Calculations on a freestanding 0.45-nm-thick (100)-oriented thin film of RuAl [No. 221] (3 atomic planes, top and bottom surfaces terminated by aluminum) with RPBE on rescaled r2SCAN geometries yield a N(EF) of 0.575 states/(eV atom).
With r2SCAN, we obtain for a freestanding 0.68-nm-thick (110)-oriented thin film of Ir [No. 225] (5 layers of atoms, upper face decorated with ordered fluorine adatoms at an areal density of 9.5 nm⁻²) (remark: magnetic here, unlike the bulk, perhaps spuriously; functionals differ widely on its moments) a DOS at EF per conductor atom of 0.998 states/(eV atom).
Calculations on randomly placed interstitial O atoms in Ni2Al3 [P-3m1] (12.0 per 100 lattice sites, begun on the site that a DFT search chose) with LDA on PBEsol geometries (remark: the interstitials may not be on their most stable site; many interstitials left their starting site; not fully relaxed) yield a N(EF) of 0.26 states/(eV atom).
Calculations on a free-standing wire, 0.81 nm across and running along [111], of RhAl [No. 221] (20-atom Al10Rh10 repeat unit) with PBEsol + non-self-consistent spin-orbit coupling on rescaled r2SCAN geometries yield a N(EF) of 0.339 states/(eV atom).
With RPBE on rescaled r2SCAN geometries, we obtain for a free-standing wire, 0.42 nm across and running along [100], of CoSi2 [No. 225] (6-atom Co2Si4 repeat unit) a N(EF) of 0.509 states/(eV atom).
With PBEsol, we obtain for amorphous-phase Cu65N35 (melt-quench model) (remark: some light atoms bonded to each other; partly a metal with trapped N2 molecules; its elements have begun to separate, so it may depend on the cell's size; not fully relaxed; a learned potential made the glass) an electronic density of states at the Fermi energy of 0.21 states/(eV atom).
Calculations on amorphous-phase Cu20Si80 (melt-quench model) with LDA on PBEsol geometries (remark: not fully relaxed; a learned potential made the glass) yield an electronic density of states at the Fermi energy of 0.19 states/(eV atom).
With LDA on PBEsol geometries, we obtain for antisite disorder in Ta2Si [I4/mcm] (long-range order parameter 0.74, where 1 is ordered and 0 random) a N(EF) of 0.61 states/(eV atom) and an E − E_perfect per atom of 0.244 eV per atom.
Calculations on a freestanding 1.12-nm-thick (10-10)-oriented thin film of MoP [No. 187] (asymmetric slab of 8 atomic layers, ordered Cl adlayer (9.7 atoms/nm²) on the P-terminated top surface) with RPBE on rescaled r2SCAN geometries yield a DOS at EF per conductor atom of 0.592 states/(eV atom).
With r2SCAN on PBEsol geometries, we obtain for randomly placed Si atoms on Ta sites in Ta2N [P-3m1] (3.0 per 100 lattice sites, or 5% of the Ta sites) (remark: many defects may have changed form on relaxing) a N(EF) of 0.37 states/(eV atom).
With LDA on PBEsol geometries, we obtain for randomly distributed substitutional Al on Ta sites in TaN [No. 225] (c = 5.8/100 per lattice site, or 12% relative to Ta sites only) (remark: the perfect host distorts too) a N(EF) of 0.29 states/(eV atom).
Calculations on randomly distributed substitutional Al on Cu sites in CuAl2 [No. 140] (c = 11.9/100 per lattice site, or 36% relative to Cu sites only) with r2SCAN on PBEsol geometries yield a N(EF) of 0.26 states/(eV atom).
Calculations on a free-standing 0.94 nm thick (10-10) film of Ru [P63/mmc] (8 atomic layers, both faces Ru-terminated and cut 0.78 Å above the next layer) with PBEsol on rescaled r2SCAN geometries (remark: functionals differ widely on its moments) yield a N(EF) of 1.24 states/(eV atom).
With PBEsol + non-self-consistent spin-orbit coupling on rescaled r2SCAN geometries, we obtain for a freestanding 2.37-nm-thick (111)-oriented thin film of Ag [No. 225] (10-layer slab) a N(EF) of 0.277 states/(eV atom).
With r2SCAN, we obtain for a free-standing 1.24 nm thick (010) film of TiSi2 [Fddd] (with a the shortest axis and c the longest, 18 atomic layers, both faces Si-terminated and cut 0.72 Å above the next Ti layer) a N(EF) of 0.427 states/(eV atom).
With PBEsol, we obtain for randomly placed interstitial H atoms in Rh [Fm-3m] (12.0 per 100 lattice sites) a N(EF) of 1.2 states/(eV atom).
With LDA on PBEsol geometries, we obtain for randomly distributed substitutional Ti on Al sites in Al2Ti [No. 65] (c = 6.2/100 per lattice site, or 9% relative to Al sites only) (remark: run without spin, though such a defect may be magnetic) a N(EF) of 0.67 states/(eV atom).
With LDA on PBEsol geometries, we obtain for randomly placed Si atoms on Rh sites in RhSi [P213] (6.2 per 100 lattice sites, or 12% of the Rh sites) (remark: the lattice partly rebuilt itself on relaxing; a cell changed shape, which a film might not allow; not fully relaxed) a N(EF) of 0.32 states/(eV atom).
Calculations on randomly placed interstitial C atoms in Ta [Im-3m] (3.0 per 100 lattice sites) with LDA on PBEsol geometries yield a N(EF) of 1.1 states/(eV atom).
Calculations on a freestanding 1.12-nm-thick (110)-oriented thin film of Mo [No. 229] (5-layer slab) with RPBE on rescaled r2SCAN geometries yield a N(EF) of 0.755 states/(eV atom).
With PBEsol + non-self-consistent spin-orbit coupling on rescaled r2SCAN geometries, we obtain for a free-standing 0.49 nm thick (100) film of PtAl [P213] (4 atomic layers, both faces Al/Pt-terminated and cut 0.92 Å above the next Al/Pt layer) a N(EF) of 0.398 states/(eV atom).
Calculations on a free-standing wire, 2.16 nm across and running along [100], of Al3Sc [No. 221] (88-atom Al66Sc22 repeat unit) with RPBE on rescaled r2SCAN geometries yield a N(EF) of 0.384 states/(eV atom).
Calculations on a free-standing 1.86 nm thick (111) film of Cu [Fm-3m] (9 atomic layers) with PBEsol on rescaled r2SCAN geometries yield a N(EF) of 0.308 states/(eV atom).
Calculations on randomly distributed substitutional Zr on Al sites in Al3Zr [No. 221] (c = 5.8/100 per lattice site, or 8% relative to Al sites only) with PBEsol yield a N(EF) of 0.43 states/(eV atom).
Calculations on randomly distributed N vacancies in W2N [No. 141] (c = 3.1/100 per lattice site, or 9% relative to N sites only) with PBEsol yield a N(EF) of 0.51 states/(eV atom).
Calculations on a free-standing wire, 1.09 nm across and running along [100], of NiSi [No. 62] (40-atom Ni20Si20 repeat unit) with RPBE on rescaled r2SCAN geometries (remark: partly reconstructed from the ideal cut) yield a N(EF) of 0.338 states/(eV atom).
Calculations on randomly placed Al vacancies in Al2Y [Fd-3m] (5.9 per 100 lattice sites, or 9% of the Al sites) with PBEsol yield a N(EF) of 0.67 states/(eV atom).
Calculations on amorphous-phase Rh80Al20 (melt-quench model) with LDA on PBEsol geometries (remark: one sample is partly crystalline; a learned potential made the glass) yield an electronic density of states at the Fermi energy of 1.2 states/(eV atom).
Calculations on randomly distributed substitutional Si on Ir sites in IrSi [No. 62] (c = 12.0/100 per lattice site, or 24% relative to Ir sites only) with LDA on PBEsol geometries (remark: a cell changed shape, which a film might not allow) yield a N(EF) of 0.22 states/(eV atom).
Calculations on a free-standing 0.61 nm diameter [111] nanowire of W [Im-3m] (5 atoms per repeat) with PBEsol + non-self-consistent spin-orbit coupling on rescaled r2SCAN geometries yield a N(EF) of 1.24 states/(eV atom).
Calculations on a free-standing wire, 0.65 nm across and running along [0001], of NbSi2 [No. 180] (15-atom Nb5Si10 repeat unit) with r2SCAN (remark: partly reconstructed from the ideal cut) yield a N(EF) of 0.308 states/(eV atom).
Calculations on a free-standing wire, 0.82 nm across and running along [110], of MoSi2 [No. 139] (18-atom Mo6Si12 repeat unit) with PBEsol + non-self-consistent spin-orbit coupling on rescaled r2SCAN geometries (remark: functionals differ widely on its moments; its moments gain little, and may vanish with more k-points) yield a N(EF) of 0.629 states/(eV atom).